formula; system; theory; remark; result
ZnMe2 adsorbed on bare Ge(100), with buckled dimers (p(2×2)); molecularly adsorbed at 0.78 per nm²; rev-vdW-DF2//r2SCAN+rVV10; "the same calculation in r2SCAN+rVV10 missed its lab check; at best metastable, as a reacted form is lower in r2SCAN+rVV10"; E_slab+ads − E_slab − E_ads,free -0.52 eV
HCOOH on θ = 0.5 ML O (threefold hollows, 2×1) on W(110); molecularly adsorbed at 0.88 per nm²; vdW-DF2; "not checked against measurements; at best metastable, as a reacted form is lower in r2SCAN+rVV10"; E_slab+ads − E_slab − E_ads,free -0.43 eV
F* on Si-terminated PtSi(011) (lattice axes b < a < c); -; rev-vdW-DF2; this method missed its lab check; "chemisorption or physisorption energy (negative if bound) -5.69 eV; E_f (vs. HF(g), H2(g)) -1.80 eV"
HCl adsorbed on amorphous HfO2 with 6.7 F per nm²; coverage 0.84 per nm², intact; RPA+rSE@PBEsol//r2SCAN+rVV10; "not checked against measurements; one small patch, and a learned potential made the glass; the surface is metastable, as it has a lower form; at best metastable, as a reacted form is lower in r2SCAN+rVV10"; E_slab+ads − E_slab − E_ads,free -0.60 eV
HO2 adsorbed on the hydroxylated α-Al2O3 (0001) surface (15.3 bridging OH nm⁻²); molecularly adsorbed at 0.73 per nm²; r2SCAN+rVV10; not checked against measurements; E_slab+ads − E_slab − E_ads,free -0.98 eV
HCl/Si(111):CH3, with each top-layer Si bonded to a single CH3; molecularly adsorbed at 0.87 per nm²; RPA@PBEsol//r2SCAN+rVV10; not checked against measurements; E_slab+ads − E_slab − E_ads,free -0.08 eV
MgCp2 adsorbed on a free monolayer of MoS2, with one top S in 16 missing; molecularly adsorbed at 0.72 per nm²; ωB97M-V//r2SCAN+rVV10; not checked against measurements; E_slab+ads − E_slab − E_ads,free -0.68 eV
CH3CHCH2 on Co(0001); -; r2SCAN+rVV10//rev-vdW-DF2; the same calculation in rev-vdW-DF2 missed its lab check; "chemisorption or physisorption energy (negative if bound) -1.34 eV; E_f (vs. CH4(g), H2(g)) 1.82 eV"